DFT results

Q: What does HSE12 give for the (110) surface of TiNi2Cu in P4/mmm (8.6 Å film)?
A: The work function φ is 4.53 eV.